Computed values

We ran DFT-r2SCAN on LuBi2ScO8 (C2/c) and found that its net spin moment is 0.0 μB/atom.
When monoclinic nickel diphosphide (No. 15) is calculated with r2SCAN+rVV10, the net spin moment is 0.0 μB/atom.
When NaCdAlAs2 (Cmc21) is calculated with r2SCAN+rVV10, the net spin moment is 0.0 μB/atom.
We ran DFT-r2SCAN on Al2Fe3Mn (No. 65) and found that its net spin moment is 1.7 μB/atom.
We ran DFT-r2SCAN on Co3RhSn4 (No. 189) and found that its net spin moment is 0.0 μB/atom.
When Hf3MnSe7 (No. 147) is calculated with r2SCAN+U, the net spin moment is 0.0 μB/atom.
When As3Ca2Sr3 (No. 193) is calculated with r2SCAN+rVV10 (remark: the magnetic order is undecided), the net spin moment is 0.1 μB/atom.
When LaN8Zr5 (No. 11) is calculated with DFT-r2SCAN (remark: the magnetic order is undecided), the net spin moment is 0.1 μB/atom.
When N8Sc3Ti4W (No. 12) is calculated with DFT-r2SCAN, the net spin moment is 0.0 μB/atom.
We ran r2SCAN+rVV10 on GaGeSe (No. 166) and found that its net spin moment is 0.0 μB/atom.
When S5Se4Ta21 (No. 12) is calculated with r2SCAN+rVV10, the net spin moment is 0.0 μB/atom.
When C4O2Ti5 (No. 166) is calculated with DFT-r2SCAN, the net spin moment is 0.0 μB/atom.